Simulation summary

Crystal	Case	Functional	Remark	q_stable at EF = E_VBM of orthorhombic Hf₀.₅Zr₀.₅O₂ [e]	Lowest-energy charge state with the Fermi level at the conduction-band minimum of orthorhombic Hf₀.₅Zr₀.₅O₂ [e]
O vacancy with added H and F near the interface of orthorhombic Hf0.5Zr0.5O2(100) on amorphous SiO2	at a depth of 0.7 Å in orthorhombic Hf₀.₅Zr₀.₅O₂, measured from interface 1	HSE06 hybrid DFT	one site in one model; shallow levels aren't counted; its depth differs with its charge	2	-2